TiO<sub>2</sub> in the rutile structure with Mg on 1 of the Ti sites and 1 O site left vacant in 8 formula units, lowest arrangement found, (110) film clamped to the lattice of RuO2, space group P1, the ideal rutile cell's axes a ≤ b, single domain at 0 K and fixed strain / DFT-PBEsol (remark: the same calculation in r2SCAN+rVV10 missed its lab check; for one orientation of the dopants; the cell is polar, so this may be a frozen ferroelectric's response; r2SCAN+rVV10 missed a lab check of how strain shifts anatase's soft mode; undoped rutile TiO2 comes out much too soft) / P<sub>ind</sub> normal to the film (E = 1 MV/cm, softer sense) 11.44 μC/cm2 / capacitive energy density at 1 MV/cm (E ⊥ film plane, softer bias direction) 6.12 J/cm³
Si(100)-2×1 with the dangling bond of every dimer atom saturated by one F, etch step (*Si)SiF3 + Cl2(g) → *SiCl + SiClF3(g) (Cl2 breaking the last Si-Si back bond; once the site has reacted with 2 F2), 1.18 nm² cell / r2SCAN+rVV10 (remark: its k-points omit Γ, so the gap may be too wide) / slab HOMO energy vs. vacuum before the reaction step -6.88 eV / position of the slab's lowest empty level prior to reaction, with the vacuum level set to zero -5.26 eV
co-substituted layered hexagonal Al<sub>0.67</sub>Sc<sub>0.33</sub>N (no buckling allowed) with Ti at a cation fraction of 4.17% and C at an anion fraction of 4.17%, stress-free, one quasi-random Al30Sc16Ti2C2N46 cell / DFT (LDA) (remark: not checked against measurements) / lattice constant a 3.417 Å / lattice parameter c 4.247 Å
AuAl intermetallic (P2<sub>1</sub>/m) / DFT-PBEsol (remark: not checked against measurements) / electron-phonon coupling constant λ 0.365 / λ<sub>tr</sub>,xx (along a) 0.369 / yy transport coupling constant λ<sub>tr</sub>, with y parallel to b 0.431 / transport electron–phonon coupling strength λ<sub>tr</sub>^zz 0.381 / Allen-Dynes logarithmic average phonon frequency 10.1 meV
Σ3 [1-10] (331)/(5 5 11) asymmetric tilt boundary in fcc copper / PBEsol + Landauer transport (remark: the same calculation in r2SCAN missed its lab check) / specific resistance (resistance × area) 0.0946 fΩ m² / 1 − T̄ for electrons incident from the (331) grain (T̄ = mean transmission probability) 10.8 % / 1 − T̄ for electrons incident from the (5 5 11) grain (T̄ = mean transmission probability) 8.72 % / Landauer–Büttiker conductance per unit area 1.034 ×10¹⁵ S/m²
SiMe3Cl adsorbed on AlN(0001), with NH2 on three in four of the top Al atoms and NH3 on the rest, coverage 1.00 per nm², intact / r2SCAN+rVV10 (remark: not checked against measurements; the slab has an unscreened polarization field) / E<sub>slab</sub>+ads − E<sub>slab</sub> − E<sub>ads</sub>,free -0.42 eV
H⁺ dissociation from aqueous [TeOF<sub>2</sub>(OH)<sub>3</sub>]⁻ to form [TeO<sub>2</sub>F<sub>2</sub>(OH)<sub>2</sub>]²⁻ / ωB97M-V/C-PCM//B3LYP-D4 with no outer waters and a literature proton hydration energy (remark: the same calculation in ωB97M-V/SMD missed its lab check) / acid dissociation exponent at 25 °C 14.1
non-crystalline Ga<sub>2</sub>O<sub>3</sub>, Ga atom (bonded to 4 O; 2.85 Å from the defect) at an O vacancy holding two H (charge 0; as two H on metals; the missing O was bonded to 4 Ga; nearest metals Ga at 1.8 Å, Ga at 2.1 Å, Ga at 2.2 Å, Ga at 2.3 Å and Ga at 3.2 Å) / LAK on r2SCAN geometries (remark: such values missed their lab check; a learned potential made the glass) / nuclear quadrupole coupling constant C_Q of ⁷¹Ga -20.6 MHz
Si(NH<sub>2</sub>)<sub>2</sub>(OH)-NHSiH<sub>3</sub> + H<sub>3</sub>O⁺ acid hydrolysis reaction in water (Si–N cleavage, silicon nitride cluster model), no further explicit waters, etchant at 1 mol/L, associative path / ωB97M-V/C-PCM//B3LYP-D4 (remark: this method missed its lab check; the change with temperature is unreliable; probably overstates the barrier, as another protonated group would leave first; with so few waters the separated reactants lie too high, so the etchant seems too reactive; ωB97M-V's Si-N barriers are far below those from measured etch rates) / base-10 logarithm of the per-bond Eyring rate in s⁻¹ at 80 °C and an etchant concentration of 1 mol L⁻¹ -4.9 / base-10 logarithm of the per-bond Eyring rate in s⁻¹ at 160 °C and an etchant concentration of 1 mol L⁻¹ -1.7
elementary step TaNCl<sub>3</sub>* → TaCl<sub>3</sub>* + N* over the nitrogen-terminated (10-11) facet of ε-phase TaN / RPBE//rev-vdW-DF2 (remark: the saddle is mainly another motion than the bond's breaking) / transition-state energy relative to the adsorbed reactant 1.75 eV
reaction Al2Cl6(g) + e⁻ → AlCl3⁺(g) + AlCl3(g) + 2e⁻ / PBE0-D3(BJ)//ωB97X-D3(BJ) (remark: not checked against measurements) / 0 K thermochemical limit for the reaction 12.60 eV
monoclinic (P21/c) HfO2, clamped to the polar phase's (001) plane at +1% biaxial strain, in its own lowest orientation / DFT-r2SCAN (remark: not checked against measurements) / pseudocubic short-axis length 5.080 Å / middle pseudocubic lattice parameter 5.238 Å / longest pseudocubic axis 5.299 Å
CH<sub>3</sub>CC* on Co(0001) / optB88-vdW//rev-vdW-DF2 (remark: the same calculation in rev-vdW-DF2 missed its lab check) / ΔE<sub>form</sub> (ref. CH<sub>4</sub>(g) and H<sub>2</sub>(g)) 2.86 eV
low-density amorphous structure of InGaZnO<sub>4</sub> at 5.24 grams per cubic centimetre, In atom (bonded to 6 O; 2.88 Å from the defect) at interstitial H (charge -1; as a hydroxyl; nearest metals Ga at 2.4 Å, Zn at 2.8 Å, In at 2.9 Å, Ga at 3.0 Å and Ga at 3.2 Å) / DFT-r2SCAN (remark: such values missed their lab check, which had only other elements; a learned potential made the glass; it may ionize in a larger cell; metals trap two of the electrons, and in HSE06 such forms are almost never as stable as charge +1; includes a lasting rearrangement of the glass) / ¹¹⁵In quadrupolar coupling constant C_Q 247 MHz / electric field gradient asymmetry parameter 0.59
the gas-phase ion-pair formation e⁻ + Ti(NMe2)(OH)3 → Ti(NMe2)(OH)2⁺ + OH⁻ + e⁻ / ωB97M-V//ωB97X-D3(BJ) (remark: not checked against measurements) / 0 K thermochemical limit for the reaction 9.38 eV
gas-phase dissociative attachment (e + Nb(SH)<sub>5</sub> → SH + Nb(SH)<sub>4</sub>⁻) / r2SCAN-D4//ωB97X-D3(BJ) (remark: not checked against measurements; a ground state's spin is unsure) / 0 K thermochemical limit for the reaction 0.33 eV
CaCdPb intermetallic (P-62m), r2SCAN structure / HSE06 + Boltzmann transport with a constant relaxation time (remark: the same calculation in r2SCAN missed its lab check on Hall coefficients for a constant mean free path; a component's sign depends on the scattering that is assumed) / low-field ordinary Hall constant at 295 K for a field applied along the a direction (positive if hole-like) -9.24 ×10⁻¹⁰ m³/C / ordinary part of the weak-field Hall coefficient at 295 K for H//c (R<sub>H</sub> < 0 if electron-like) 0.228 ×10⁻¹⁰ m³/C / orientation-averaged normal Hall coefficient at 295 K (low field, negative for n-type conduction) -6.09 ×10⁻¹⁰ m³/C
h-BN (P63/mmc), Pb on B's site, with the pure elements as reservoirs / r2SCAN+rVV10 with HSE06 band edges (remark: not converged with the cell's size; not checked against measurements) / ΔH<sub>f</sub> (E<sub>F</sub> = E<sub>VBM</sub> + E<sub>g</sub>/2) 8.28 eV / favored charge state for the Fermi level at the gap center -1 e
amorphous Ga-Zn-O with Ga:Zn = 2:1, O atom (bonded to 2 Ga and 1 Zn at 1.87 to 1.93 Å), defect-free, quenched sample 1 / LAK on r2SCAN geometries (remark: such values missed their lab check; a learned potential made the glass) / electric quadrupole coupling constant C_Q of the O-17 nucleus 4.91 MHz
rhenium germanide Re<sub>3</sub>Ge<sub>7</sub> (Cmcm), r2SCAN structure, axes a < b < c / HSE06 + Boltzmann transport with a constant relaxation time (remark: the same calculation in r2SCAN missed its lab check on Hall coefficients for a constant mean free path; so anisotropic that a polycrystal's value can lie far from the mean) / low-field ordinary Hall constant at 295 K for a field applied along the a direction (positive if hole-like) -55.2 ×10⁻¹⁰ m³/C / ordinary low-field Hall coefficient R<sub>H</sub> for B ∥ b at 295 K (negative for electrons) -10.4 ×10⁻¹⁰ m³/C / ordinary part of the weak-field Hall coefficient at 295 K for H//c (R<sub>H</sub> < 0 if electron-like) -3.80 ×10⁻¹⁰ m³/C / orientation-averaged normal Hall coefficient at 295 K (low field, negative for n-type conduction) -23.1 ×10⁻¹⁰ m³/C
interstitial H in amorphous In-Ga-Zn-O with an In:Ga:Zn atomic ratio of 3:1:2, mean over 6 sites with 1 In + 1 Zn around the site / DFT-HSE06 (remark: a learned potential made the glass; not checked against measurements; in r2SCAN it would probably ionise first at some sites) / minimum single-hop migration barrier of H among metal sites, q = -1 0.81 eV
bare alpha-Al<sub>2</sub>O<sub>3</sub> (0001), O atom (in C3H5O2; bonded to C, and to Al of the surface) of reacted EtCOOH (split into C3H5O2 (on Al) and H (on O)), coverage 0.73 per nm² / HSE06 ΔSCF on r2SCAN+rVV10 geometries (remark: other products may be lower) / O 1s core-level binding energy (CLBE, from the surface's pre-adsorption vacuum level, aligned to one measured peak) 537.45 eV / O 1s BE shift from the substrate signal 2.21 eV
In in place of one Si atom in the top plane of the Si-terminated tetragonal WSi2(112) surface / RPBE on rescaled rev-vdW-DF2 geometries (remark: the same calculation in rev-vdW-DF2 missed its lab check on pure metals) / In-on-Si defect formation energy E<sub>f</sub> (chemical potentials: gas-phase InH<sub>3</sub> − 3/2 H<sub>2</sub> for In, elemental solid for Si) -1.83 eV / segregation energy relative to the equivalent site 4.4 Å below the surface (negative if this site is favored) -2.65 eV
gas-phase dissociative ionization e⁻ + ZrCl3(StBu) → ZrCl2(StBu) + Cl⁺ + 2 e⁻ / PBE0-D3(BJ)//ωB97X-D3(BJ) (remark: not checked against measurements) / 0 K thermochemical limit for the reaction 17.94 eV
clean (110) facet of Mo, reaction Hf(NMe2)4 → Hf(NMe2)3* + NMe2* (Hf(NMe2)4 = tetrakis(dimethylamido)hafnium) at a full inhibitor layer of 3-hexyne (bound by hexyne → C6H9* + ½ H2; 3.3 per nm²), 1.54 nm² cell, gas at 10 Pa / transition-state theory on rev-vdW-DF2//r2SCAN+rVV10 (remark: not checked against measurements; a structure isn't fully relaxed; from a constrained structure, not a true saddle; the final products' energy is unknown; with estimated vibrations) / base-10 logarithm of the per-site net rate in s⁻¹ at 150 °C, assuming no competing reactions -40.9 / base-10 logarithm of the per-site net rate in s⁻¹ at 250 °C, assuming no competing reactions -34.2 / base-10 logarithm of the per-site net rate in s⁻¹ at 350 °C, assuming no competing reactions -29.7
gas-phase dissociative electron attachment e⁻ + MgCp(SMe) → Mg(SMe)⁻ + Cp / ωB97M-V//ωB97X-D3(BJ) (remark: not checked against measurements) / 0 K thermochemical limit for the reaction 2.18 eV
gas-phase dissociative electron attachment e⁻ + SiMe2(NC4H8) → SiMe2⁻ + NC4H8, ligand: pyrrolidino / ωB97M-V//ωB97X-D3(BJ) (remark: not checked against measurements) / 0 K thermochemical limit for the reaction 2.42 eV
a-Al<sub>2</sub>O<sub>3</sub> between two TiN(001) contacts (5.2 extra O/nm²), Al atom (bonded to 1 H at 1.68 Å and 3 O at 1.74 to 1.80 Å; bonded to the added H; 2.8 Å into the amorphous Al2O3 from the electrode's outer plane) at H on O's site (1.8 Å into the amorphous Al2O3 from the electrode's outer plane) in a stack / PBEsol ΔSCF on r2SCAN geometries (remark: atoms' shifts narrowly missed their lab check; one small model of the interface; the stack has a lower, rebuilt form; the frozen core made Al's shifts 12% off in test molecules) / defect-induced shift in the Al 2p binding energy of the same atom 0.05 eV / Al 2p initial-state shift referenced to the same atom without the defect 0.20 eV / final-state relaxation contribution to the Al 2p BE shift vs. the same atom with no defect -0.15 eV
C/Al<sub>3</sub>Lu(111) (L1_2, 1 adatom/cell), 120 Å² surface cell / DFT-r2SCAN / mean Al–C bond distance across the interface between added atoms and substrate 1.99 Å / mean Lu–C bond distance across the interface between added atoms and substrate 2.52 Å
substitutional fluorine impurity (F_O) in amorphous In-Ga-Zn-O of composition In:Ga:Zn = 2:3:1, at an O site originally bonded to Ga at 1.84 Å, Ga at 1.87 Å, In at 2.07 Å, Fermi level at the conduction band minimum, against ½F2 and ½O2 / DFT-r2SCAN (remark: a learned potential made the glass; not checked against measurements; one site in one model; in a larger cell the conduction band may take its electrons; includes a lasting rearrangement of the glass) / E<sub>form</sub>, charge state -1 0.89 eV
BP (F-43m), Ge on P's site at the coherent twin boundary on (111), a rotation twin, charge -1 / r2SCAN (VASP) (remark: not checked against measurements; uncertain by about 0.005 eV from the potential step across the fault) / dopant segregation energy at the site closest to the fault plane, taken from the side of the polar fault with the lower dopant energy, negative values meaning segregation is favored -0.084 eV
Ca2Pd2Ag (Immm), r2SCAN structure, axes a < b < c / DFT-HSE06 / ballistic-limit conductance per cross-sectional area, current crossing the (001) plane 0.374 ×10¹⁵ S/m² / ballistic-limit conductance per cross-sectional area, current crossing the (100) plane 0.453 ×10¹⁵ S/m² / ballistic-limit conductance per cross-sectional area, current crossing the (010) plane 0.469 ×10¹⁵ S/m² / ballistic-limit conductance per cross-sectional area, current crossing the (110) plane 0.470 ×10¹⁵ S/m² / ballistic-limit conductance per cross-sectional area, current crossing the (101) plane 0.467 ×10¹⁵ S/m² / ballistic-limit conductance per cross-sectional area, current crossing the (011) plane 0.450 ×10¹⁵ S/m²